Simulation summary

Compound; Space group; Case; Functional; Remark; Result
Hg3STe2; Imm2, orthorhombic; -; PET-MAD-S 1.6 (machine-learned potential); -; formation energy per atom -0.20 eV atom⁻¹
TaNbGe2Sb2; P4mm, tetragonal; -; MGGAC; -; N(E) within ~0.4 eV of E_F 0.235 states/eV per atom
Sn3Ge3Si4; Cm, monoclinic; aluminum-on-germanium substitution (Al_Ge) (next to 1 Ge, 1 Si and 2 Sn), sublattice concentration 1/9; HSE06 hybrid DFT; -; "computed largest E_g near the Fermi energy 0.273 eV; computed HOMO-LUMO energy gap ΔE_HL 0.000 eV"
AuInBi; P63mc; (11-20) surface, 4.5 Å film; DFT (PBEsol); -; N(E) within ~0.2 eV of E_F 0.720 states/eV per atom
Zr5Fe4Co; P4/mmm; (110) surface, 8.8 Å film; DFT (PBEsol); -; "N(E) within ~0.2 eV of E_F 0.944 states/eV per atom; max. atomic spin moment m_s 1.048 μB"
manganese monoboride (MnB); I41/amd, tetragonal; -; r2SCAN+rVV10; -; "net spin magnetisation per cell 35.1 μB; max. atomic spin moment m_s 2.334 μB"
Ga2Co3 (110); P4/mmm, tetragonal; 7.9-Å-thick slab; DFT (PBEsol); -; computed E_gap 0.00 eV
Cd5Zn3Se2Te6; R3m; neutral Cd vacancy (site 1 of 5), 48-atom cell, from the pure elements; r2SCAN+D4; doubtful: it includes the strain energy of another functional's geometry; defect formation enthalpy ΔH_f 2.43 eV
HfTi3Cu2; P4mm; (110) surface, 6.3 Å film; r2SCAN meta-GGA; -; surface energy σ 2.13 J/m²
MoWS2SeTe; P3m1, trigonal; -; HSE06 hybrid DFT; -; computed HOMO-LUMO energy gap ΔE_HL 0.055 eV
InBaAs (001); Pnma, orthorhombic; 9.5-Å-thick slab; r2SCAN meta-GGA; -; N(E) within ~0.2 eV of E_F 0.204 states/eV per atom
As2SSe2; R-3m; sheet, 3 layers; TM; -; ionization potential 5.12 eV
CuScCaSrO6; F-43m, cubic; -; MS-PBEl; -; formation energy per atom -2.00 eV atom⁻¹
SnPbS2 (010); Pmmn, orthorhombic; 5.8-Å-thick slab; HSE06 hybrid DFT; -; computed minimum direct band gap 1.950 eV
GaIr3Y2Si4; P-4m2, tetragonal; -; r2SCAN meta-GGA; -; N(E) within ~0.4 eV of E_F 0.442 states/eV per atom
GaIn5TeSe5; -; 2D form; r2SCAN meta-GGA; -; "lattice parameter a 4.042 angstrom; unit-cell parameter b 20.98 angstrom; thickness between the outermost atoms 5.580 angstrom"
LiRbBr2 (001); P4/nmm, tetragonal; 9.6-Å-thick slab; DFT (PBEsol); -; surface energy σ 0.10 J/m²
Tm2Pd2In; P4/mbm; (100) surface, 3.8 Å film; DFT (PBEsol); -; surface energy σ 1.19 J/m²
Zn6Cu2Mn (010); C2/m, monoclinic; 5.7-Å-thick slab; HSE06 hybrid DFT; not the ground state; computed E_gap 0.00 eV
Al4Cu2Ni3Pt; P3m1, trigonal; cadmium-on-aluminum substitution (Cd_Al) (next to 3 Al, 2 Ni and 3 Pt), sublattice concentration 1/16; r2SCAN meta-GGA; -; "lattice parameter a 4.024 angstrom; c-axis length 9.875 angstrom; average bond length at the dopant site (8 nearest neighbors) 2.711 angstrom; volume change per atom 1.100 %"
TiRu4SiGe2; Pmmm; -; DFT (PBEsol); -; formation energy per atom -0.55 eV atom⁻¹
Ca2RuPt3Si4; P-4m2; neutral Pt vacancy (4-fold site), 40-atom cell, from the pure elements; HSE06 hybrid DFT; doubtful: it includes the strain energy of another functional's geometry; defect formation enthalpy ΔH_f 3.96 eV
Ga2MgCa; P4/mmm, tetragonal; -; PBEsol+SOC; -; N(E) within ~0.4 eV of E_F 0.333 states/eV per atom
Cu4NiCo (11-20); P3m1, trigonal; 6.2-Å-thick slab; DFT (PBEsol); -; surface energy σ 2.20 J/m²
CuCs2BrCl6; I4/mmm, tetragonal; -; HSE06 hybrid DFT; -; formation energy per atom -1.06 eV atom⁻¹
copper metagermanate (CuGeO3); P21/c, monoclinic; (010) surface plane, 13.5-Å-thick slab; HISS; -; max. atomic spin moment m_s 0.791 μB
BaSrZnBi2; Cmc21; -; PET-OMat-S+D3(BJ) (machine-learned potential); -; volume per atom 34.6 Å³/atom
Fe2NbZrP2; Pmn21, orthorhombic; -; mBEEF; -; formation energy per atom -0.88 eV atom⁻¹
Zn8LaCa3; P3, trigonal; neutral calcium vacancy (V_Ca) (next to 1 Ca, 3 La and 12 Zn), 36-atom supercell, elemental reference states; r2SCAN+SOC; doubtful: it includes the strain energy of another functional's geometry; defect formation enthalpy ΔH_f 0.94 eV
Rh5Ge3 (100); Pbam, orthorhombic; 13.5-Å-thick slab; r2SCAN+D3(BJ)-ATM; -; work function Φ 4.52 eV
Nb2TiSnS8; C2, monoclinic; 2D form, thickness of 2 layers; HSE06+D3(BJ); doubtful; computed minimum direct band gap 0.761 eV
Ti2Zr3Hf3N8; Cm, monoclinic; neutral nitrogen vacancy (V_N) (next to 4 Hf, 1 Ti and 1 Zr), 48-atom supercell, elemental reference states; PET-MAD-S 1.6 (machine-learned potential); -; defect formation enthalpy ΔH_f 3.27 eV